DFT results

[HSE06 on r2SCAN geometries] amorphous InGaZnO4 of low density (5.24 g/cm³), O atom (bonded to 2 In, 1 Ga and 1 Zn; 3.81 Å from the defect) at an O vacancy (charge +2; the missing O was bonded to 2 In and 2 Zn; nearest metals In at 2.4 Å, Zn at 2.4 Å, Zn at 2.5 Å, In at 2.7 Å and Ga at 3.4 Å) (remark: such values missed their lab check; a learned potential made the glass): quadrupole coupling C_Q of ¹⁷O = -2.52 MHz
[DFT (r2SCAN)] amorphous In2O3, O atom (bonded to 3 In at 2.08 to 2.20 Å) (the lower in coupling of 2 such), defect-free, quenched sample 1 (remark: such values missed their lab check; a learned potential made the glass): quadrupole coupling C_Q of ¹⁷O = 2.81 MHz, field-gradient asymmetry η = 0.72
[HSE06 on r2SCAN geometries] In-Ga-Zn oxide (amorphous, 4:2:3 metal atomic ratio), O atom (bonded to 2 In and 2 Zn; 2.68 Å from the defect) at an O vacancy (charge +2; the missing O was bonded to 2 In, 1 Ga and 1 Zn; nearest metals In at 2.0 Å, Zn at 2.3 Å, Ga at 2.3 Å, In at 2.7 Å and In at 3.4 Å) (remark: such values missed their lab check; a learned potential made the glass; the structure isn't a minimum in HSE06): quadrupole coupling C_Q of ¹⁷O = 3.21 MHz
[r2SCAN with semicore states] amorphous Ga-Zn oxide (Ga:Zn = 2:1), O atom (bonded to 2 Ga and 1 Zn at 1.84 to 1.98 Å), defect-free, quenched sample 2 (remark: such values missed their lab check; a learned potential made the glass): quadrupole coupling C_Q of ¹⁷O = 5.93 MHz
[DFT (r2SCAN)] amorphous In-Ga-Zn oxide (In:Ga:Zn = 2:1:1), O atom (bonded to 1 In and 2 Ga; 3.10 Å from the defect) at an O vacancy (charge 0; the missing O was bonded to 2 In and 2 Zn; nearest metals In at 1.3 Å, In at 1.8 Å, Zn at 2.3 Å, Zn at 2.7 Å and Ga at 3.5 Å) (remark: such values missed their lab check; a learned potential made the glass; includes a lasting rearrangement of the glass): quadrupole coupling C_Q of ¹⁷O = 4.96 MHz, field-gradient asymmetry η = 0.72